r2SCAN meta-GGA run on Ho2Ir2Si (space group Immm) finished: formation energy = -1.05 eV atom⁻¹
r²SCAN+U (on a learned potential's structures, which DFT didn't relax again where its forces were small, with any size correction from that potential's own relaxations) run on kamiokite (Fe2Mo3O8) finished: migration energy Em of Cu_i along the easiest route = 0.547 eV
r²SCAN+rVV10 run on CdAl5 (20-21) (space group P6/mmm) finished: surface energy σ = 0.59 J m⁻²
r²SCAN+U run on PbMn2F6 (space group P-31m) finished: G-modulus = 21 GPa, modulus of elasticity = 57 GPa
the RPA on parting layers (on PBEsol's orbitals, with r²SCAN+rVV10's spacing and relaxation) run on CdC4N2H4Cl2 (space group C2/m) finished: RPA interlayer binding energy = 16.7 meV/Å^2
HSE06 hybrid DFT run on Sr6SnO8 (space group Fm-3m) finished: computed Eg (direct) = 4.05 eV
HSE06 hybrid DFT run on HfSnO4 (space group Cmmm) finished: computed Eg (direct) = 4.11 eV, computed Eg (with SOC) = 4.12 eV
r²SCAN+rVV10 run on C2O2N2Br2 (space group P21/c) finished: average volume per atom = 18.2 Å^3/atom
r²SCAN+rVV10 run on Ta6Nb (32-51) (space group R-3) finished: work function Φ = 4.33 eV
r2SCAN meta-GGA run on ZrOsAl (space group Amm2) (remark: 37% if the elements aren't told apart) finished: Wulff area ratio A_{hkl}/A_total for the dominant form = 22 %
HSE06 with spin-orbit coupling where it matters, at 300 K run on MgCdSn2As4 (space group I-4) finished: valence-band DOS effective mass md* from HSE06 = 0.45 m_e
HSE06 hybrid DFT run on BiSc12Al11N24 (space group Pm) finished: computed Eg (with SOC) = 2.21 eV, ρ_calc = 3.83 g/cc, decomposition energy (negative if stable) = 261 meV/atom
r2SCAN meta-GGA run on Hf3CoGe3 (space group C2/m) finished: incompressibility = 154 GPa
HSE06, as a correction to r²SCAN run on Ga2SiTe (110) (space group I-42d) finished: depth of the HSE06 conduction band minimum below the vacuum level = 3.64 eV, ionization energy of the lowest-energy surface (HSE06) = 5.09 eV
r2SCAN meta-GGA run on Ba2PtTe (space group Fm-3m) finished: average volume per atom = 33.3 Å^3/atom
r²SCAN+rVV10 run on Zn3In2Te6 (space group C2) finished: formation energy = -0.48 eV atom⁻¹
r²SCAN+rVV10 run on Cd3Ga2Te6 (space group C2) finished: G-modulus = 15 GPa, modulus of elasticity = 39 GPa
DD-r²SCANH with spin-orbit coupling run on CaPb(BO3)2 (space group R-3) finished: computed band gap = 4.86 eV
HSE06 hybrid DFT run on CsNbN2 (space group Fd-3m) finished: computed Eg (direct) = 2.57 eV, computed Eg (with SOC) = 2.56 eV
r2SCAN meta-GGA run on LuBi2O4Cl (space group P4/mmm) finished: incompressibility = 80 GPa
r2SCAN meta-GGA run on Hf2AuAl3 (11-20) (space group R-3m) finished: surface energy σ = 1.86 J m⁻²
r2SCAN meta-GGA run on Al2Se3 (space group Cc) finished: net spin moment = 0.00 Bohr magnetons per atom
r²SCAN+rVV10 run on TaNb3In2C2 (space group P3m1) finished: formation energy = -0.53 eV atom⁻¹
HSE06 hybrid DFT run on Tl2ZnSnSe4 (space group I-42m) finished: computed Eg (direct) = 1.12 eV, computed Eg (with SOC) = 0.92 eV, ρ_calc = 6.72 g/cc, decomposition energy (negative if stable) = 10 meV/atom
r²SCAN+rVV10 run on Cd5Te4Se (space group Imm2) finished: hydrogenic donor ionization energy ED = 11.6 meV, effective donor Bohr radius aD = 59.1 Å, static dielectric constant for point-charge screening = 10.5
HSE06, as a correction to r²SCAN+rVV10 run on Pb2BrClF2 (001) (space group P4/nmm) finished: ionisation energy calculated with HSE06 = 7.73 eV, depth of the HSE06 conduction band minimum below the vacuum level = 3.97 eV
r2SCAN meta-GGA run on BiScTe3 (space group R3m) finished: formation energy E_f of the most favorable swap defect between two different elements = 0.02 eV
r2SCAN meta-GGA run on K2Pd3Se4 (space group Fddd) finished: ρ_calc = 5.09 g/cc, decomposition energy (negative if stable) = -46 meV/atom, energy of cohesion = 3.49 eV atom⁻¹
r2SCAN meta-GGA run on In3GaP4 (space group I-42m) finished: formation energy = -0.40 eV atom⁻¹
r²SCAN+U run on MnZrO3 (space group R3c), (11-23) surface (remark: may be polar) finished: surface energy σ = 1.61 J m⁻²
DFT (PBEsol) run on PbZrO4 (space group P2/c) finished: G-modulus = 56 GPa, modulus of elasticity = 149 GPa
r²SCAN+rVV10 run on Zr3Cu4Ge6 (space group I4/mmm) finished: average volume per atom = 15.9 Å^3/atom